Calculated properties

Formula, System, Functional, Remark, Result
"Sn-doped GaAs (F-43m, 3.4×10²⁰ cm⁻³, 1.56% of As sites substituted)", "periodic neutral impurities, r2SCAN lattice of the undoped host, spin-orbit coupling neglected", LAK on r2SCAN geometries, not checked against measurements; its carriers are neither clearly free nor bound; the valence band edge is ill-defined, energy of the lowest VBM-derived level in the doped crystal relative to the undoped VBM -0.258 eV; spectral weight of the lowest sublevel of the split valence band edge 31 %; doping shift ΔEv of the second-lowest-energy component of the split VB edge 0.195 eV; weight of the second-lowest split VBM level in the spectral function 67 %
cubic BN (F-43m) with Si on 1.56% of the N sites (1.3×10²¹ cm⁻³), "periodic array of neutral dopants, at the undoped r2SCAN lattice, site symmetry 3m, no spin-orbit coupling", r²SCAN, "not checked against measurements; another form is close in energy, and other methods may prefer it", "doping-induced energy shift of the lowest VBM sublevel, majority spin -0.190 eV; spectral weight w of the lowest-lying sublevel of the majority-spin valence-band edge 82 %; shift due to doping of the second-lowest majority-spin level arising from the splitting of the valence band maximum (VBM) 1.607 eV; spectral weight of the 2nd-lowest sublevel of the split VB edge for majority spin 9 %"
AlP (F-43m) with Si on 6.25% of the P sites (1.5×10²¹ cm⁻³), "periodic array of neutral dopants, at the undoped r2SCAN lattice, no spin-orbit coupling", HSE06 on r2SCAN geometries, not checked against measurements; its carriers are neither clearly free nor bound; the valence band edge is ill-defined, energy of the lowest VBM-derived level in the doped crystal relative to the undoped VBM -0.424 eV; spectral weight of the lowest sublevel of the split valence band edge 29 %; doping shift ΔEv of the second-lowest-energy component of the split VB edge 0.425 eV; weight of the second-lowest split VBM level in the spectral function 69 %
BP (F-43m) with O on 3.12% of the P sites (1.3×10²¹ cm⁻³), "periodic array of neutral dopants, at the undoped r2SCAN lattice, site symmetry 3m, no spin-orbit coupling", HSE06 on r2SCAN geometries, not checked against measurements, "doping-induced energy shift of the lowest VBM sublevel, majority spin -0.223 eV; spectral weight w of the lowest-lying sublevel of the majority-spin valence-band edge 21 %; shift due to doping of the second-lowest majority-spin level arising from the splitting of the valence band maximum (VBM) -0.126 eV; spectral weight of the 2nd-lowest sublevel of the split VB edge for majority spin 63 %; doping-induced shift of the third-lowest level of the split top of the valence band, majority-spin 0.493 eV; spectral weight of level 3 (third-lowest in energy) of the split valence band edge, majority spin 10 %"
4H polytype of SiC (P6₃mc) in which tellurium occupies 1.56% of the carbon sites (7.6×10²⁰ dopants per cm³), "ordered neutral dopant array, h-type site with 4 silicon neighbours, undoped r2SCAN cell, mirror (m) site symmetry, no spin-orbit coupling", HSE06 on r2SCAN geometries, "not checked against measurements; another form is close in energy, and other methods may prefer it; the valence band edge is ill-defined", energy of the lowest VBM-derived level in the doped crystal relative to the undoped VBM -0.246 eV; spectral weight of the lowest sublevel of the split valence band edge 24 %; doping shift ΔEv of the second-lowest-energy component of the split VB edge 0.062 eV; weight of the second-lowest split VBM level in the spectral function 43 %; shift of the third-lowest valence-band-edge sublevel upon doping 0.297 eV; percentage spectral weight of the third-lowest split VBM level 23 %
cubic SrTiO3 (Pm-3m) with Nb/(Nb+Ti) = 12.5% (2.1×10²¹ cm⁻³), "periodic neutral impurities, r2SCAN lattice of the undoped host, spin-orbit coupling neglected", LAK on r2SCAN geometries, not checked against measurements; forms that distort the whole host were lower, energy of the lowest VBM-derived level in the doped crystal relative to the undoped VBM -0.306 eV; spectral weight of the lowest sublevel of the split valence band edge 26 %; doping shift ΔEv of the second-lowest-energy component of the split VB edge -0.116 eV; weight of the second-lowest split VBM level in the spectral function 73 %
crystalline silicon (Fd-3m) with 7.7×10²⁰ cm⁻³ of beryllium impurities occupying 1.56% of the lattice sites, "periodic neutral impurities, r2SCAN lattice of the undoped host, spin-orbit coupling neglected", LAK on r2SCAN geometries, not checked against measurements, energy of the lowest VBM-derived level in the doped crystal relative to the undoped VBM -0.639 eV; spectral weight of the lowest sublevel of the split valence band edge 10 %; doping shift ΔEv of the second-lowest-energy component of the split VB edge 0.227 eV; weight of the second-lowest split VBM level in the spectral function 89 %
3C-SiC crystal (F-43m) with 3.0×10²¹ oxygen atoms per cubic centimeter incorporated on 6.25% of its silicon sites, "non-SOC calculation, ordered array of charge-neutral dopants, local symmetry C2v, undoped lattice constants from r2SCAN", r²SCAN, not checked against measurements, "doping-induced energy shift of the lowest VBM sublevel, majority spin -0.248 eV; spectral weight w of the lowest-lying sublevel of the majority-spin valence-band edge 29 %; shift due to doping of the second-lowest majority-spin level arising from the splitting of the valence band maximum (VBM) 0.004 eV; spectral weight of the 2nd-lowest sublevel of the split VB edge for majority spin 30 %; doping-induced shift of the third-lowest level of the split top of the valence band, majority-spin 0.050 eV; spectral weight of level 3 (third-lowest in energy) of the split valence band edge, majority spin 14 %"
"Sn_Mg-doped MgZnO2 (Pmc21) at 6.25% site fraction, 1.3×10²¹ Sn/cm³", "ordered alloy supercell, periodic charge-neutral doping, pristine r2SCAN lattice constants, SOC not included", TASK on r2SCAN geometries, not checked against measurements, energy of the lowest VBM-derived level in the doped crystal relative to the undoped VBM -0.094 eV; spectral weight of the lowest sublevel of the split valence band edge 51 %; doping shift ΔEv of the second-lowest-energy component of the split VB edge 0.133 eV; weight of the second-lowest split VBM level in the spectral function 37 %
"WS2 (2H polytype, P63/mmc) containing 7.7×10²⁰ Zr atoms per cm³ on 4.17% of its W lattice sites", "bulk layered structure, periodically repeated neutral impurities, r2SCAN+rVV10 lattice of the pure host, spin-orbit coupling not included", TASK on r2SCAN+rVV10 geometries, "not checked against measurements; its carriers just fill a band of the ordered array, and might be free in a random alloy", energy of the lowest VBM-derived level in the doped crystal relative to the undoped VBM -0.736 eV; spectral weight of the lowest sublevel of the split valence band edge 11 %; doping shift ΔEv of the second-lowest-energy component of the split VB edge 0.156 eV; weight of the second-lowest split VBM level in the spectral function 87 %
2H-MoTe2 (P63/mmc) doped on the Te site to N/(N + Te) = 6.25% (1.6×10²¹ cm⁻³), "bulk layered structure, periodically repeated neutral impurities, r2SCAN+rVV10 lattice of the pure host, spin-orbit coupling not included", LAK on r2SCAN+rVV10 geometries, not checked against measurements, energy of the lowest VBM-derived level in the doped crystal relative to the undoped VBM -0.311 eV; spectral weight of the lowest sublevel of the split valence band edge 63 %; doping shift ΔEv of the second-lowest-energy component of the split VB edge 1.283 eV; weight of the second-lowest split VBM level in the spectral function 14 %; shift of the third-lowest valence-band-edge sublevel upon doping 1.640 eV; percentage spectral weight of the third-lowest split VBM level 10 %
"O-doped SiGe (F-43m, 3.7×10²⁰ cm⁻³, 1.56% of Ge sites substituted)", "ordered alloy, periodic array of neutral dopants, at the undoped r2SCAN lattice, site symmetry mm2, no spin-orbit coupling", LAK on r2SCAN geometries, not checked against measurements, energy of the lowest VBM-derived level in the doped crystal relative to the undoped VBM -0.080 eV; spectral weight of the lowest sublevel of the split valence band edge 57 %; doping shift ΔEv of the second-lowest-energy component of the split VB edge 0.017 eV; weight of the second-lowest split VBM level in the spectral function 32 %
HfS2 in space group P-3m1 doped to 6.2×10²⁰ cm⁻³ with As on the S sublattice (2.08% of sites), "bulk layered structure, periodically repeated neutral impurities, r2SCAN+rVV10 lattice of the pure host, spin-orbit coupling not included", r2SCAN on r2SCAN+rVV10 geometries, not checked against measurements; the valence band edge is ill-defined, "shift due to doping of the lowest-energy minority-spin level arising from the splitting of the valence band maximum (VBM) -0.153 eV; share of the valence-band-edge spectral weight in its lowest-energy split component (minority spin) 45 %; doping-induced energy shift of the second-lowest VBM sublevel, minority spin 0.045 eV; host VBM character of the second-lowest VBM-derived minority-spin level 22 %; doping-induced shift of the third-lowest split valence-band-edge level in the minority-spin channel 0.680 eV; share of the valence band edge spectral weight carried by its third-lowest sublevel, minority spin 25 %"
Si (Fd-3m) with Zn on 1.56% of the Si sites (7.7×10²⁰ cm⁻³), "periodic array of neutral dopants, at the undoped r2SCAN lattice, no spin-orbit coupling", LAK on r2SCAN geometries, not checked against measurements; its carriers are neither clearly free nor bound; the valence band edge is ill-defined, "shift due to doping of the lowest-energy minority-spin level arising from the splitting of the valence band maximum (VBM) -0.452 eV; share of the valence-band-edge spectral weight in its lowest-energy split component (minority spin) 30 %; doping-induced energy shift of the second-lowest VBM sublevel, minority spin 0.387 eV; host VBM character of the second-lowest VBM-derived minority-spin level 68 %"
"Hf_Zn-doped MgZnO2 (Pmc21) at 12.5% site fraction, 2.6×10²¹ Hf/cm³", "ordered alloy supercell, periodic charge-neutral doping, pristine r2SCAN lattice constants, SOC not included", r²SCAN, not checked against measurements; the host is distorted throughout the cell, energy of the lowest VBM-derived level in the doped crystal relative to the undoped VBM -0.485 eV; spectral weight of the lowest sublevel of the split valence band edge 14 %; doping shift ΔEv of the second-lowest-energy component of the split VB edge -0.115 eV; weight of the second-lowest split VBM level in the spectral function 49 %
BP (space group F-43m) doped with Mg to 2.7×10²¹ cm⁻³ (6.25% substitution of B), "periodic neutral impurities, r2SCAN lattice of the undoped host, spin-orbit coupling neglected", LAK on r2SCAN geometries, not checked against measurements; its carriers are neither clearly free nor bound; the valence band edge is ill-defined, energy of the lowest VBM-derived level in the doped crystal relative to the undoped VBM -1.125 eV; spectral weight of the lowest sublevel of the split valence band edge 26 %; doping shift ΔEv of the second-lowest-energy component of the split VB edge 0.572 eV; weight of the second-lowest split VBM level in the spectral function 68 %
3C-SiC (F-43m) with Pb on 3.12% of the Si sites (1.5×10²¹ cm⁻³), "periodic array of neutral dopants, at the undoped r2SCAN lattice, no spin-orbit coupling", r²SCAN, not checked against measurements, energy of the lowest VBM-derived level in the doped crystal relative to the undoped VBM -0.637 eV; spectral weight of the lowest sublevel of the split valence band edge 10 %; doping shift ΔEv of the second-lowest-energy component of the split VB edge 0.053 eV; weight of the second-lowest split VBM level in the spectral function 86 %
Sn-doped diamond (Fd-3m) with [Sn] = 5.5×10²¹ cm⁻³ (3.12 at.% on C sites), "periodic neutral impurities, r2SCAN lattice of the undoped host, spin-orbit coupling neglected", r²SCAN, not checked against measurements, energy of the lowest VBM-derived level in the doped crystal relative to the undoped VBM -1.493 eV; spectral weight of the lowest sublevel of the split valence band edge 29 %; doping shift ΔEv of the second-lowest-energy component of the split VB edge 0.778 eV; weight of the second-lowest split VBM level in the spectral function 62 %
"substitutionally Zr-doped MgZnO2 (Pmc21), Zr_Mg on 3.12% of the Mg sites, 6.6×10²⁰ cm⁻³", "ordered alloy supercell, periodic charge-neutral doping, pristine r2SCAN lattice constants, SOC not included", LAK on r2SCAN geometries, not checked against measurements, energy of the lowest VBM-derived level in the doped crystal relative to the undoped VBM -0.049 eV; spectral weight of the lowest sublevel of the split valence band edge 29 %; doping shift ΔEv of the second-lowest-energy component of the split VB edge 0.036 eV; weight of the second-lowest split VBM level in the spectral function 54 %
"Mg-doped Ge (Fd-3m, 3.12 at.% substitutional Mg, 1.4×10²¹ cm⁻³)", "periodic arrangement of neutral dopant atoms, undoped bulk r2SCAN cell dimensions, without spin-orbit coupling, E_CBM evaluated at L", LAK on r2SCAN geometries, not checked against measurements, energy of the lowest VBM-derived level in the doped crystal relative to the undoped VBM -0.828 eV; spectral weight of the lowest sublevel of the split valence band edge 15 %; doping shift ΔEv of the second-lowest-energy component of the split VB edge 0.351 eV; weight of the second-lowest split VBM level in the spectral function 82 %
"Hg-doped GaAs (F-43m, 3.4×10²⁰ cm⁻³, 1.56% of Ga sites substituted)", "periodic neutral impurities, r2SCAN lattice of the undoped host, spin-orbit coupling neglected", TASK on r2SCAN geometries, not checked against measurements, energy of the lowest VBM-derived level in the doped crystal relative to the undoped VBM -0.369 eV; spectral weight of the lowest sublevel of the split valence band edge 15 %; doping shift ΔEv of the second-lowest-energy component of the split VB edge 0.117 eV; weight of the second-lowest split VBM level in the spectral function 84 %
4H polytype of SiC (P6₃mc) in which indium occupies 1.56% of the silicon sites (7.6×10²⁰ dopants per cm³), "dopants: neutral and periodic, site: hexagonal, neighbors: 4 C, lattice: undoped r2SCAN, site symmetry: 3m, SOC: off", LAK on r2SCAN geometries, "not checked against measurements; another form is close in energy, and other methods may prefer it; its carriers are neither clearly free nor bound; the valence band edge is ill-defined", "shift due to doping of the lowest-energy minority-spin level arising from the splitting of the valence band maximum (VBM) -0.177 eV; share of the valence-band-edge spectral weight in its lowest-energy split component (minority spin) 48 %; doping-induced energy shift of the second-lowest VBM sublevel, minority spin 0.230 eV; host VBM character of the second-lowest VBM-derived minority-spin level 50 %"
AlAs (space group F-43m) doped with Si to 1.4×10²¹ cm⁻³ (6.25% substitution of As), "periodic neutral impurities, r2SCAN lattice of the undoped host, spin-orbit coupling neglected", HSE06 on r2SCAN geometries, not checked against measurements, energy of the lowest VBM-derived level in the doped crystal relative to the undoped VBM -0.555 eV; spectral weight of the lowest sublevel of the split valence band edge 12 %; doping shift ΔEv of the second-lowest-energy component of the split VB edge 0.252 eV; weight of the second-lowest split VBM level in the spectral function 87 %
cubic SrTiO3 (Pm-3m) with Ce on 3.7% of the Ti sites (6.2×10²⁰ cm⁻³), "periodic array of neutral dopants, at the undoped r2SCAN lattice, no spin-orbit coupling", LAK on r2SCAN geometries, not checked against measurements; forms that distort the whole host were lower, energy of the lowest VBM-derived level in the doped crystal relative to the undoped VBM -0.084 eV; spectral weight of the lowest sublevel of the split valence band edge 7 %; doping shift ΔEv of the second-lowest-energy component of the split VB edge -0.022 eV; weight of the second-lowest split VBM level in the spectral function 91 %